First-principles data

Calculations on BaFe<sub>2</sub>I<sub>2</sub>P<sub>2</sub> (#71) with LDA yield a net magnetic moment μ of 0.3 μ_B/atom. With PBE, we obtain for a 2D sheet of FeSe (biaxial strain ε<sub>∥</sub> = -1.5%) (remark: doubtful) a work function Φ of 4.3 eV. With PBE, we obtain for Al<sub>2</sub>LaO<sub>6</sub>Y (#155) (+0.5% biaxial strain parallel to (0001)) a strain energy of 0.627 meV/atom and a ⟨σ<sub>∥</sub>⟩ (tension positive) of 2.173 GPa. With LDA, we obtain for a 2D sheet of ordered TiTe<sub>1.5</sub>S<sub>0.5</sub> a work function Φ of 5.3 eV. Calculations on BeBiLi (#129) with PBE+D3(BJ) yield an electron band mass of 0.33 m_e. With PBEsol, we obtain for α-B (R-3m) (+1.5% uniaxial strain along [1-100]) a lattice parameter along the a axis of 4.929 Å, a c lattice constant of 12.49 Å, a calculated density of 2.480 g/cm^3, a nearest-neighbor distance averaged over all atoms of 1.723 Å, a minimum distance from B to its nearest neighbors of 1.668 Å and a maximum first-shell B–neighbour separation r<sub>max</sub> of 2.028 Å. Experimentally, unstrained B (α-rhombohedral, R-3m) has a = 4.91, c = 12.57 Å. Experimentally, unstrained B (β-rhombohedral, R-3m) has a density of 2340 kg/m³. With PBE, we obtain for CaHfHg<sub>3</sub>Pd<sub>7</sub> (#6) a density of states within about 0.4 eV of the Fermi energy of 0.382 states/eV per atom. With PBE, we obtain for BiGe<sub>2</sub>Sb<sub>3</sub>Te<sub>8</sub> (#8) an average volume per atom of 31 Å³ per atom. Calculations on AgAl<sub>3</sub> (#123) (in the unit cell of CuAl<sub>3</sub>) with PBEsol yield a density of states within about 0.2 eV of the Fermi energy of 0.310 states/eV per atom and an average band velocity magnitude at E<sub>F</sub> of 10.85 10⁵ m/s. With PBEsol, we obtain for ZrTi3Si3Ge (Pm) a lattice parameter along the a axis of 5.092 Å, a unit cell dimension b of 3.640 Å, a c lattice constant of 7.148 Å, a calculated density of 5.242 g/cm^3, a nearest-neighbor distance averaged over all atoms of 2.509 Å and a cell angle beta (conventional cell) of 110.5 degrees. With SCAN, we obtain for a sheet of MoSeS (remark: doubtful) a CBM depth below vacuum of 4.0 eV. With PET-OMat-S (machine-learned potential), we obtain for Ni3Cu3Sn2 (Pmm2) (+2% biaxial strain in the (100) plane) an average volume per atom of 14 Å³ per atom.